Calculated properties

We ran DFT (PBE) on CoCuAl [Imma] and found that its magnetic moment is 0.30 μB/atom.
When SnGe2Se3 [Immm] is calculated with DFT (PBE), the volume is 24.4 Å³/atom.
When silicon ditelluride [I-42d] is calculated with DFT (PBEsol) (remark: without LO-TO splitting), the highest zone-center phonon is 374 cm-1.
We ran DFT (PBE) on Pb2MgMoO6 [I4/m] (-2% (001) biaxial strain) and found that its hole mass (harmonic mean over directions) is 0.478 m_e, its energy relative to the unstrained cell is 6.150 meV/atom and its mean in-plane stress, positive in tension is -3.690 GPa.
We ran DFT (PBEsol) on TaGeSi [P3212] (+2% biaxial strain in the (11-20) plane) and found that its lattice constant a is 4.915 Å, its lattice constant c is 6.778 Å, its density is 10.04 g/cm³, its mean distance to the nearest neighbour is 2.649 Å, its shortest distance from Ta to its first shell of neighbours is 2.663 Å and its longest distance from Ta to its first shell of neighbours is 2.912 Å.
When BaSr2Ru3O9 [P4/mmm] (-3% uniaxial strain along [100]) is calculated with DFT (PBE), the volume is 12.6 Å³/atom.
We ran DFT (PBEsol) on TiTaNb2Ru4 [Amm2] and found that its density of states within about 0.2 eV of the Fermi level is 0.932 states/eV per atom.
We ran DFT (PBEsol) on Ta3WNbC5 [Imm2] and found that its theoretical band gap is 0.00 eV.
When Mg10AlAs [Amm2] (+2.4% strain along [010], no Poisson relaxation) is calculated with MS2, the density of states within about 0.4 eV of the Fermi level is 0.371 states/eV per atom.
We ran DFT (PBE) on NbTaV2O8 [Pmmm] and found that its density is 6.202 g/cm³, its mean distance to the nearest neighbour is 1.997 Å, its lattice constant a is 2.998 Å, its lattice constant b is 6.697 Å, its lattice constant c is 6.718 Å and its mean distance from the Ta site to its 6 nearest neighbours is 2.006 Å.
When ordered SnS1.25Se0.75 [Cm] (-1.5% [010] uniaxial strain) is calculated with PBE+D3(BJ), the energy relative to the unstrained cell is 1.823 meV/atom and the uniaxial stress, positive in tension is -1.641 GPa.
When Al4N3Sb [P3m1] is calculated with PBE+D3(BJ) (remark: doubtful: the cell may not be fully relaxed), the volume is 20.1 Å³/atom.
When ordered Sn0.5Ge0.5 [I-4m2] (+2% [110] uniaxial strain) is calculated with DFT-LDA, the density of states at the Fermi level is 0.449 states/eV per atom, the mean Fermi velocity is 12.61 10⁵ m/s and the uniaxial stress, positive in tension is 2.179 GPa.
We ran vdW-DF-cx on WMoS2Te2 [Pm] (+1.6% uniaxial strain along [010]) and found that its density of states within about 0.4 eV of the Fermi level is 0.323 states/eV per atom.
When Pb2HfTiO6 [Fm-3m] (+2.4% uniaxial strain along [110], other dimensions held) is calculated with DFT (PBEsol) (remark: doubtful), the hole mass (harmonic mean over directions) is 0.447 m_e.
When indium nitride is calculated with DFT (PBEsol), the lowest optical phonon at the zone centre (negative if imaginary) is 83.61 cm⁻¹.